MACE-MPA-0 (machine-learned potential) predicts that NaZnSb [P4/nmm, no. 129] (+3% biaxial strain parallel to (001), zero out-of-plane strain) has a strain energy E$_{s}$ of 9.574 meV atom⁻¹ and an average of the two in-plane principal stresses (tension taken as positive) of 1.909 GPa.

r2SCAN gives černýite (Cu$_{2}$CdSnS$_{4}$) (-1% uniaxial deformation along [100]) a strain energy E$_{s}$ of 0.296 meV atom⁻¹ and a uniaxial normal stress (compression negative) of -0.417 GPa.

MACE-MPA-0 (machine-learned potential) predicts that Ru2NiCuAl2 [P4mm] (+1% uniaxial strain along [100], other dimensions held) has a strain energy E$_{s}$ of 1.032 meV atom⁻¹ and a uniaxial normal stress (compression negative) of 2.520 GPa.

SevenNet-l3i5 (machine-learned potential) gives Al4SiC4 [P63mc] (+1% uniaxial strain along [0001]) a strain energy E$_{s}$ of 1.114 meV atom⁻¹ and a uniaxial normal stress (compression negative) of 3.119 GPa.

SevenNet-0 (machine-learned potential) gives Ni$_{2}$AgCu$_{2}$Al$_{5}$ [C2/m, no. 12] (-1.2% equibiaxial strain in (010)) a strain energy E$_{s}$ of 1.956 meV atom⁻¹ and an average of the two in-plane principal stresses (tension taken as positive) of -1.844 GPa.

PET-OMAD-S (machine-learned potential) gives ZrTiO4 [P21] (+2.25% shear strain between [010] and [001]) a strain energy E$_{s}$ of 1.278 meV atom⁻¹ and a shearing stress (τ) of 1.824 GPa.

SevenNet-l3i5 (machine-learned potential) predicts that WCr$_{2}$PtC [P4/mmm, no. 123] (+0.5% equibiaxial strain in (001)) has a strain energy E$_{s}$ of 0.957 meV atom⁻¹ and an average of the two in-plane principal stresses (tension taken as positive) of 2.425 GPa.

PBEsol gives La$_{2}$Sn$_{2}$O$_{7}$ pyrochlore (+3% uniaxial deformation along [110]) a strain energy E$_{s}$ of 7.764 meV atom⁻¹ and a uniaxial normal stress (compression negative) of 6.035 GPa.

SevenNet-0 (machine-learned potential) predicts that Ag2SiS3 [P21/c] (+1% biaxial strain in the (001) plane) has a strain energy E$_{s}$ of 0.444 meV atom⁻¹ and an average of the two in-plane principal stresses (tension taken as positive) of 0.257 GPa.

PBEsol predicts that Nb$_{2}$MoO$_{8}$ [Cmm2, no. 35] (-2.4% uniaxial deformation along [010]) has a strain energy E$_{s}$ of 7.209 meV atom⁻¹ and a uniaxial normal stress (compression negative) of -6.721 GPa.

PET-OMat-S (machine-learned potential) gives Ga$_{3}$AlPAs$_{3}$ [Pmm2, no. 25] (+3% uniaxial deformation along [100], cell otherwise fixed) a strain energy E$_{s}$ of 7.793 meV atom⁻¹ and a uniaxial normal stress (compression negative) of 3.515 GPa.

PBEsol predicts that W$_{5}$Mo$_{7}$ [P2/m, no. 10] (+2% biaxial strain parallel to (001), zero out-of-plane strain) has a strain energy E$_{s}$ of 24.35 meV atom⁻¹ and an average of the two in-plane principal stresses (tension taken as positive) of 12.47 GPa.

PBEsol+D3(BJ)-ATM gives Ga3Al3P4N2 [P3m1] (-3.6% biaxial strain in the (11-20) plane) a strain energy E$_{s}$ of 31.05 meV atom⁻¹ and an average of the two in-plane principal stresses (tension taken as positive) of -8.589 GPa.

PET-OMat-S (machine-learned potential) gives y-Y$_{2}$Si$_{2}$O$_{7}$ (shear strain of +6.75% between the [001] and [010] directions) a strain energy E$_{s}$ of 13.93 meV atom⁻¹ and a shearing stress (τ) of 4.954 GPa.

MACE-MPA-0 (machine-learned potential) gives HfZr$_{3}$O$_{8}$ [P1, no. 1] (-0.75% equibiaxial strain in (001)) a strain energy E$_{s}$ of 1.747 meV atom⁻¹ and an average of the two in-plane principal stresses (tension taken as positive) of -3.189 GPa.

r2SCAN predicts that Hf$_{4}$ZrSnN$_{8}$ [Amm2, no. 38] (+1.2% uniaxial deformation along [010]) has a strain energy E$_{s}$ of 2.829 meV atom⁻¹ and a uniaxial normal stress (compression negative) of 6.447 GPa.

PET-OMat-S (machine-learned potential) predicts that Ti$_{5}$Te$_{4}$ [I4/m, no. 87] (+1.6% equibiaxial strain in (100)) has a strain energy E$_{s}$ of 2.761 meV atom⁻¹ and an average of the two in-plane principal stresses (tension taken as positive) of 1.286 GPa.

CHGNet 0.3.0 (machine-learned potential) predicts that Cu4Ag2Al9 [C2/m] (+0.75% uniaxial strain along [010]) has a strain energy E$_{s}$ of 0.163 meV atom⁻¹ and a uniaxial normal stress (compression negative) of 0.437 GPa.

PET-OMat-S (machine-learned potential) gives Ti [P6/mmm] (+1% uniaxial strain along [0001]) a strain energy E$_{s}$ of 1.434 meV atom⁻¹ and a uniaxial normal stress (compression negative) of 2.634 GPa.

PET-OMat-S (machine-learned potential) gives hexagonal VSi$_{2}$ (+1% uniaxial deformation along [0001]) a strain energy E$_{s}$ of 1.471 meV atom⁻¹ and a uniaxial normal stress (compression negative) of 3.611 GPa.

PET-OMAD-S (machine-learned potential) predicts that chalcopyrite CdSiAs2 [I-42d] (-2% uniaxial strain along [001]) has a strain energy E$_{s}$ of 1.385 meV atom⁻¹ and a uniaxial normal stress (compression negative) of -0.837 GPa.

PBEsol predicts that PbSi6CGe6 [Cm] (+1% biaxial strain in the (001) plane, other dimensions held) has a strain energy E$_{s}$ of 2.340 meV atom⁻¹ and an average of the two in-plane principal stresses (tension taken as positive) of 1.855 GPa.

bond-order (force field) gives wurtzite ZnTe (-2.4% equibiaxial strain in (10$\bar{1}$0)) a strain energy E$_{s}$ of 9.342 meV atom⁻¹ and an average of the two in-plane principal stresses (tension taken as positive) of -2.295 GPa.

PBEsol predicts that Ag$_{4}$Cd$_{2}$SiGeS$_{8}$ [Pm, no. 6] (-2% equibiaxial strain in (001)) has a strain energy E$_{s}$ of 4.264 meV atom⁻¹ and an average of the two in-plane principal stresses (tension taken as positive) of -1.468 GPa.